Simulation summary

Calculations on CH2CHCHC/CoSi2(111) (Si-terminated) with optB88-vdW//rev-vdW-DF2 (remark: the same calculation in rev-vdW-DF2 missed its lab check) yield a formation energy (against CH4(g) and H2(g)) of 4.79 eV.

Calculations on an O atom (bonded to 1 In and 2 Ga; 2.45 Å from the defect) at interstitial H (charge -1; as H on metal; nearest metals Ga at 1.6 Å, Zn at 1.7 Å, Ga at 2.5 Å, Ga at 3.0 Å and In at 3.0 Å) in a-In–Ga–Zn–O with cation ratio In:Ga:Zn = 2:3:1 with r2SCAN (remark: such values missed their lab check; a learned potential made the glass; usually not the lowest form at this charge; includes a lasting rearrangement of the glass) yield a quadrupole coupling C_Q of ¹⁷O of 5.48 MHz and a field-gradient asymmetry η of 0.80.

Calculations on an isolated Ru adatom on a pseudomorphic Co monolayer on Cu(111) with r2SCAN+rVV10 (remark: not checked against measurements; the search for paths was incomplete; the added element's arrangement is assumed) yield a hopping diffusion barrier in the easiest direction of 0.045 eV.

With scalar-relativistic PBE0, we obtain for the isolated neutral Cu–Sb diatomic system (lowest electronic state found, relative to the separate atoms) (remark: not checked against measurements) an interaction energy (1.3 Å apart) of 39.37 eV, an interaction energy (1.4 Å apart) of 24.51 eV, an interaction energy (1.5 Å apart) of 14.99 eV, an interaction energy (1.6 Å apart) of 8.806 eV, an interaction energy (1.8 Å apart) of 2.129 eV and an interaction energy (2 Å apart) of -0.656 eV.

With HSE06 on r2SCAN+rVV10 geometries, we obtain for Si on the Hf sublattice at the 180° domain boundary on (100) in polar orthorhombic HfO2 (Pca2_1, No. 29) (with the tetragonal pattern kept and the polar layers in register, charge 0, defect at (0, 0, 0) of the non-polar parent's cell, one defect per 51 Å² of wall, wall moving with oxygen staying in its cation tetrahedron) (remark: not checked against measurements; depends on the cell's width) a barrier for the same area of wall without the defect of 0.337 eV.

With HSE06 (partly with r2SCAN force constants) + T-matrix and Boltzmann transport, we obtain for an antimony atom occupying a gallium lattice site in beta-gallium oxide (octahedral Ga site, charge +2, no free-carrier scattering, 1e20 defects/cm³) (remark: the same calculation in r2SCAN missed its lab check on dopants that give free carriers; the defect's scattering is probably a little low; the longest shear waves are probably too slow) a mean phonon-defect scattering rate from the force-constant change alone (1 THz) of 0.13 ns⁻¹.

Calculations on Ga0.75Sc0.25N, layered hexagonal, buckling suppressed by constraint, B dopant on 12.5% of cation sites (stress-free, one quasi-random Ga30Sc12B6N48 cell) with r2SCAN+rVV10 yield an effective coordination number of N of 2.8 and a mean bond length of N of 1.812 Å.

Calculations on the gas-phase ligand exchange NiCp2 + AlH3 → NiHCp + AlH2Cp with ωB97X-D3(BJ) yield a Ni-H distance (new bond in the first product) of 1.54 Å, a Ni-H Mayer bond order (new bond in the first product) of 0.97, a Hirshfeld charge on the Ni in the first product of 0.21 e, a Al-C distance (new bond in the second product) of 2.23 Å, a Al-C Mayer bond order (new bond in the second product) of 1.88 and a Hirshfeld charge on the Al in the second product of 0.40 e.